formula & symmetry & system & theory & remark & result \\
\hline
Na$_{4}$SrCaV$_{8}$O$_{24}$ & P422 & - & PBEsol & - & volume 14 Å³/atom \\
PtCuAl$_{3}$ & P3m1 & - & EAM (force field) & doubtful: it relaxed to a cell whose proportions differ from the given one's by over 8%; without LO-TO splitting & top optical phonon 332 cm-1 \\
orthorhombic CaZrO3 & Pnma & (100) surface, 8.7 Å film & LDA & doubtful: it includes the strain energy of another functional's geometry & surface energy 1.6 J/m2 \\
Ni2SiGe & Pmc21 & (010) surface, 17.3 Å film & r2SCAN & - & density of states within about 0.2 eV of the Fermi level 0.418 states/eV per atom \\